According to DFT-LDA, B2 HoRh (remark: 4f moments left out) has a μ_spin(Rh) of 0.00 μ_B.